1. 6-layer stack of BN in Ab Ca Bc Ca Ab Bc stacking, stacking listed bottom to top, anions in uppercase: HSE06 on r2SCAN+rVV10 geometries (remark: not checked against measurements) VBM weight on layer 6 from the bottom 0.00 %, CBM at M vs. vacuum (top surface) -0.870 eV, share of the CBM partial charge density in layer 1 from the bottom 2 %, share of the CBM partial charge density in layer 2 from the bottom 3 %, share of the CBM partial charge density in layer 3 from the bottom 10 %, share of the CBM partial charge density in layer 4 from the bottom 22 %
2. gaseous SnH3(NHMe), name: trihydrido(methylamido)tin: binary-encounter-Bethe (BEB) theory on G0W0 levels//ωB97X-D3(BJ) (remark: not checked against measurements) total electron-impact ionization cross section Q_ion(10 eV) 0.154 Å², total electron-impact ionization cross section Q_ion(12 eV) 0.505 Å², total electron-impact ionization cross section Q_ion(15 eV) 1.95 Å², total electron-impact ionization cross section Q_ion(20 eV) 4.65 Å², total electron-impact ionization cross section Q_ion(30 eV) 8.24 Å², total electron-impact ionization cross section Q_ion(50 eV) 10.7 Å²
3. amorphous 1:4:1 indium-gallium-zinc oxide, O atom (bonded to 2 Ga and 1 Zn; to 3 Ga and 1 Zn without the defect; 2.68 Å from the defect) at an O vacancy (charge 0; the missing O was bonded to 1 In, 1 Ga and 1 Zn; nearest metals In at 2.3 Å, Zn at 2.3 Å, Ga at 2.6 Å, Ga at 2.6 Å and Zn at 3.2 Å): HSE06 on r2SCAN geometries (remark: such values missed their lab check; a learned potential made the glass; it may ionize in a larger cell; includes a lasting rearrangement of the glass) oxygen-17 quadrupolar coupling C_Q 5.37 MHz
4. gaseous FeCl(CO), name: carbonylchloroiron: binary-encounter-Bethe (BEB) theory on G0W0 levels//ωB97X-D3(BJ) (remark: not checked against measurements) k_ion (Maxwellian electrons, k_BT = 2 eV) 3e-16 m³/s, k_ion (Maxwellian electrons, k_BT = 3 eV) 2.3e-15 m³/s, k_ion (Maxwellian electrons, k_BT = 5 eV) 1.4e-14 m³/s, k_ion (Maxwellian electrons, k_BT = 10 eV) 6.8e-14 m³/s
5. (111) surface of copper, initially bare, with 6.1 iodine atoms added per square nanometer, recoil ejection of I from the surface, topmost I, bonded to 3 Cu atoms of the slab, initial velocity along the outward normal, 0.66 nm² supercell, T = 0 K: r2SCAN molecular dynamics (remark: this method missed its lab check on differences between elements' cohesive energies; may be off, as the trajectory didn't conserve energy well) min. recoil energy required for ejection 3.05 eV, threshold recoil energy / frozen-atom removal energy 1.07
6. gas-phase ligand exchange Cu(P(CH3)3)(acac) + BH3 → CuH(P(CH3)3) + BH2OC(CH3)(CHC(CH3)(O)), acac: acetylacetonate: ωB97M-V//ωB97X-D3(BJ) Eckart transmission coefficient for the highest-energy transition state at 100 °C 1, Eckart transmission coefficient for the highest-energy transition state at 200 °C 1, Eckart transmission coefficient for the highest-energy transition state at 300 °C 1, Eckart transmission coefficient for the highest-energy transition state at 400 °C 1
7. zero-bias junction of FE HfO2(001) (Pca2_1) with Ti-terminated TiN(111) on both sides, 8 cation planes thick, rock-salt TiN strained to fit the film, abrupt single-domain model, polarization counted from cubic fluorite, with 1/2 O added for each outermost cation at its top interface, polarized away from the top interface: r2SCAN+rVV10 (remark: not checked against measurements; includes any change in the interface's reconstruction) uncorrected oxygen incorporation energy at the stoichiometric interface with respect to O2 at 0 K -5.82 eV per O added
8. elementary step cyclo[CH2CH2CH2CH2CH2CH2]* → cyclo[CH2CH2CH2CH2CH2CH]* + H* on the Rh(100) surface: rev-vdW-DF2 (remark: not checked against measurements) ΔE_rxn (species adsorbed separately) -0.06 eV
9. Ag_i in CDO (SiCOH), CH3/Si = 2/3, charge state q = +1, arithmetic mean over cells: DD-PBE0 on r2SCAN geometries (remark: not checked against measurements; the glass is a bond-switching model) activation barrier for moving 10 Å from the ground-state site 0.67 eV
10. theta-alumina, H–H complex (H_i–H_i), charge +1, spin 1/2, about C1 symmetry, nucleus: O with 4 Al at 1.82 to 2.00 Å, 2.25 Å from the atom with the most spin: HSE06 (remark: this charge is never the stable one) net p-electron spin within the atom's projector augmented-wave sphere 0.022 electrons
11. the reaction Ni(tmeda)Cl2* + Al(C2H5)2* → Ni(tmeda)Cl* + Al(C2H5)2Cl* on Al-terminated NiAl(100), tmeda: tetramethylethylenediamine: rev-vdW-DF2 (remark: this method puts whole depositions too far uphill) ΔE_rxn (species adsorbed separately) -0.07 eV
12. anatase titanium dioxide, H–Y complex (H_i–Y_Ti), charge +1, spin 1/2, about Cs symmetry, nucleus: Ti with 6 O at 1.83 to 2.13 Å, 2.13 Å from the atom with the most spin: HSE06 (remark: a lower, rearranged state exists) ⁴⁷Ti Fermi contact term a_iso 2.77 MHz, axial component of the ⁴⁷Ti hyperfine tensor, (A∥ − a_iso)/2 -0.14 MHz, nuclear quadrupole coupling constant C_Q of ⁴⁷Ti 30.1 MHz, EFG asymmetry (V_xx − V_yy)/V_zz 0.46, net unpaired spin inside the atomic Voronoi polyhedron -0.019 electrons, s-orbital spin population in the atom's PAW sphere -0.001 electrons
13. aqueous cleavage of the Ga-O bond of Ga(OH)2(H2O)-OZn(OH)(H2O)2 (a cluster model of an oxide of In, Ga, Zn or Sn, such as IGZO or ITO) by HF with H3O⁺, microsolvated by 3 additional H2O, c(preassociated etchant) = 1 mol/L, entering ligand first adds to the metal center: r2SCAN-D4/SMD//B3LYP-D4 (remark: this method missed its lab check; a structure keeps a stray imaginary mode; includes the metal's uptake of water; the metal may hold too few waters; forms with a further bridge, which can be much lower, were left out) ΔG of the product complex vs. separated reactants (25 °C) -90.7 kJ/mol
14. H diffusion toward the bulk at the Mo(100) surface, H coverage 15.1 nm⁻² (12 per cell), least strongly bound atom, lowest-energy adsorption site → lowest-energy subsurface site (depth ≤ 2.15 Å), others stay on the surface: rev-vdW-DF2 (remark: not checked against measurements) E_a (overall, without ZPE) 1.15 eV, zero-point energy correction to the barrier 0.04 eV, preexponential factor A at 300 °C 8.2e+12 s⁻¹
15. monoclinic hafnium oxide, interstitial F (F_i), net charge -1 e: GGA-PBEsol shortest F–Hf interatomic distance 2.12 angstrom, k_stretch(F–Hf) for the nearest Hf 5.5 eV/Å², distance between F and its 2nd closest neighboring Hf atom 2.21 angstrom, bond-stretching force constant between fluorine and its 2nd closest hafnium atom 2.4 eV/Å², shortest F–O interatomic distance 2.24 angstrom, k_stretch(F–O) for the nearest O 7.4 eV/Å²
16. outward diffusion of O at the Ru(10-10) surface, the most weakly bound atom of an adsorbed layer of 4.3 O atoms/nm² (3 per cell), with the others left on the surface, from its most stable site up to 2.15 Å deep to that on the surface: rev-vdW-DF2 (remark: not checked against measurements; the saddle leads to a state with another adatom moved) E_a (overall, without ZPE) 0.02 eV
17. bare monoclinic ZrO2(-111), Cl atom (bonded to Ti, and to Zr of the surface; one of 3 alike) of intact adsorbed TiCl4, coverage 0.75 per nm²: PBEsol ΔSCF on r2SCAN+rVV10 geometries (remark: its lab check passed, but had no case like this) binding energy E_b of the chlorine 2p3/2 level with respect to the vacuum level of the surface without adsorbates (calibrated to one measured line) 204.05 eV
18. decomposition of Ni(CH2CHCH2)2* to Ni(CH2CHCH2)* + CH2CHCH2* on N(CH3)2-covered Ni/Si-terminated NiSi(111) at 2.6 N(CH3)2/nm², in-plane cell area 1.16 nm²: harmonic transition-state theory on RPBE//rev-vdW-DF2 (remark: the layer rearranges into a higher form than its reference, and a lower one may exist; any barrier to entering the layer is left out; no saddle was found on the path; may be too fast, as any rise to the separated fragments isn't counted) log10(reaction probability per collision from the gas) at 300 °C, site blocking by the layer ignored -16.5
19. ZnMgSe2 (P-4m2, no. 115), Cd replacing Mg (Cd_Mg), ordered alloy: r2SCAN+rVV10 with HSE06 band edges only stable charge state 0.00 e
20. ZrSi2 (zirconium disilicide) (Cmcm, no. 63), substitutional O (O_Si) in the off-centre configuration, 4c silicon site, first neighbor another silicon atom 2.60 Å away: r²SCAN (remark: not checked against measurements) defect formation energy relative to the lowest-energy O site at the Si-rich limit where a native defect becomes spontaneous 2.04 eV
21. hydroxyl-covered (0001) facet of hexagonal-phase La2O3 (10.0 OH/nm²), band of the O-H stretch of weakly hydrogen-bonded OH bonded to three La (the lower in wavenumber of 2 such; one mode per cell) at the reacting site after the step O-H* + HfCl4 → O-HfCl3* + HCl, in-plane cell area of 1.2 nm²: GGA-PBEsol (remark: one of several forms of this termination; the product may have lower forms) mean internuclear distance r of the bonds taking part in the stretch 0.984 angstrom
22. [Cr(C2H3O2)(OH)(H2O)4]+ in aqueous media, octahedral, quartet, ligand bound by 1 carboxyl O; ligand, in any protonation state: acetate: ωB97M-V/SMD//B3LYP-D4 with no outer waters highest occupied molecular orbital (HOMO) energy -10.100 eV, E(LUMO) (may correspond to a diffuse state) 0.480 eV, ΔE_solv (continuum model) -338.0 kJ/mol, dipole moment μ about the centre of mass 10.02 D
23. free-standing ZrO2 slab (parent phase: monoclinic P21/c, orientation: (001), cation layers: 6), 2×1 surface cell, unpassivated surfaces, 1 Nb_Zr and 1 N_O co-doping per 54 Å² supercell, dopants in the next-to-outermost cation layer: r2SCAN+rVV10 (remark: not checked against measurements) mean doping-induced bond-vector change in cation layer 1 from the dopant-side face 0.21 angstrom, mean doping-induced bond-vector change in cation layer 2 from the dopant-side face 0.24 angstrom, mean doping-induced bond-vector change in cation layer 3 from the dopant-side face 0.08 angstrom, mean doping-induced bond-vector change in cation layer 4 from the dopant-side face 0.03 angstrom, mean doping-induced bond-vector change in cation layer 5 from the dopant-side face 0.01 angstrom, mean doping-induced bond-vector change in cation layer 6 from the dopant-side face 0.01 angstrom
24. wurtzite AlN (P63mc), O on N's site next to Y on Al's site, charge 0, spin 1/2, about C1 symmetry, nucleus: O with 3 Al at 1.83 to 2.01 Å and 1 Y at 2.22 Å, part of the defect, 2.01 Å from the atom with the most spin: PBEsol on HSE06 geometries (remark: this charge is never the stable one) isotropic ¹⁷O HFCC -94.6 MHz, ¹⁷O anisotropic hfi parameter (A∥ − a)/2 -6.68 MHz, e²qQ/h for ¹⁷O 2.52 MHz, net unpaired spin inside the atomic Voronoi polyhedron 0.073 electrons
25. 4H-SiC (P63mc), Re on C's site, 4H polytype, quasi-cubic (k) C site, charge +3, Re relaxed off the site: GGA-PBEsol (remark: from a small supercell, whose images affect the defect strongly) closest Re···C contact distance among C atoms adjacent to Re or to its site before relaxation 2.23 angstrom, stretching constant k(Re–C) for the nearest C among atoms neighboring Re or its starting site 8.2 eV/Å², rhenium–silicon separation (2 closest Si atoms neighbouring Re or its initial position) 2.29 angstrom, Re–Si bond-stretching force constant k (2 closest Si among the neighbours of Re and of its original site) 14.4 eV/Å², d(Re–Si) for the 3rd closest Si neighboring Re or its starting site 2.32 angstrom, Re–Si bond-stretching force constant (3rd closest Si atom among the neighbours of Re and of its original site) 13.4 eV/Å²
26. bare Al(100), one impact of a neutral 25 eV Ar atom, incident along the normal, aimed at a point 0.1 Å from the highest Al atom, on a line that passes 0.10 Å from Al at the top and 1.90 Å from Al 2.1 Å below the top, slab at 0 K, at the moment of the greatest force on the projectile: PBEsol on r2SCAN geometries (remark: not checked against measurements; one trajectory, not a mean) system potential energy measured from that of the unperturbed target and the free projectile 10.72 eV
27. reaction AlH3(N(CH3)3)* → AlH2(N(CH3)3)* + H* on Al-terminated RuAl(100) precovered with 1.9 chd per nm², 1.61 nm² cell, chd: 1,3-cyclohexadiene: harmonic transition-state theory on r2SCAN+rVV10//rev-vdW-DF2 (remark: the same calculation in rev-vdW-DF2 missed its lab check on clean surfaces' barriers; may be too fast, as any rise to the separated fragments isn't counted) log₁₀ of the forward rate constant k_f (s⁻¹) at 200 °C 4.6, log₁₀ of the forward rate constant k_f (s⁻¹) at 300 °C 6.2, log₁₀ of the forward rate constant k_f (s⁻¹) at 400 °C 7.2, log10(reaction probability per collision from the gas) at 300 °C, site blocking by the layer ignored 0.0
28. bare TiN(100) surface, Cl atom (in Cl4Ta; bonded to Ta, and to Ti of the surface; one of 4 alike) of the adsorbed product of the step TaCl5 → TaCl4* + Cl*, coverage 0.86 × 10¹⁴ cm⁻²: PBEsol ΔSCF on r2SCAN+rVV10 geometries (remark: not checked against measurements; the product may have lower forms) ΔE_B(Cl 2p3/2) + Φ(adsorbate-free surface), relative to the average over 5 Cl bonded to Ta in gaseous TaCl5 -3.60 eV
29. Ga2O3 in the amorphous phase, O atom (of a hydroxyl; neighbours Ga at 1.88 Å (which has 4 O), Ga at 1.94 Å (5 O); H at 0.976 Å; 0.98 Å from the defect) at interstitial H (charge +1; as a hydroxyl; nearest metals Ga at 2.5 Å, Ga at 2.5 Å, Ga at 2.8 Å, Ga at 2.9 Å and Ga at 3.2 Å): LAK on r2SCAN geometries (remark: such values missed their lab check; a learned potential made the glass; includes a lasting rearrangement of the glass; the sign means little, as η is near 1) oxygen-17 quadrupolar coupling C_Q -6.49 MHz, electric-field-gradient (EFG) asymmetry η 0.84
30. an extra Sb atom in amorphous Si3N4, charge 0, mean over cells' lowest sites: DD-PBE0 on r2SCAN geometries (remark: not checked against measurements; a learned potential made the glass; charge or spin leaves the guest in some cells; the guest binds to a flaw of the glass in some cells) solution energy relative to a free antimony atom 0.66 eV
31. an intermediate of the gas-phase protolysis PtF6 + CH3SH → Pt(CH3S)F5 + HF, triplet, whose only reacting bonds are the old Pt-F and the new H-F: PBE0-D3(BJ)//ωB97X-D3(BJ) (remark: not checked against measurements; strong spin-orbit coupling is left out) enthalpy relative to the separated reactants at 298 K -238.0 kJ/mol
32. orthorhombic-phase (100) Hf0.5Zr0.5O2 on top of a-SiO2, Hf atom (bonded to 5 O at 1.98 to 2.34 Å and 1 H at 1.99 Å; bonded to the added H; 1.3 Å into the orthorhombic Hf0.5Zr0.5O2 from the interface) at an O vacancy with added 2 H (charge -2; 0.1 Å into the amorphous SiO2 from the interface) in a stack: HSE06 (remark: one small model of the interface; the alloy is an ordered stand-in) IAO partial charge on Hf in the ground state 1.36 e